First-principles data

| formula | space group | theory | magnetic moment per atom [μ_B/atom] |
|---|---|---|---|
| AuRb | Pm3̄m | r2SCAN+rVV10 | 0.00 |
| ScHf7Pt8Ge8 | F-43m | r²SCAN | 0.00 |
| BiGe₁₅InSb₃₂Zn₁₅ | P1 | HSEsol | 0.00 |
| V2Hg2C | P-3m1 | r²SCAN | 0.00 |
| Hf6SbN2 | C2221 | r²SCAN | 0.00 |
| Hf₄Pb₂Zn | I4/mmm | r2SCAN+rVV10 | 0.00 |
| Ba₅BiNi₂ | I4/mcm | r²SCAN | 0.00 |
| B₆Co₈Fe₃Ni₁₂ | Fm3̄m | r²SCAN | 0.80 |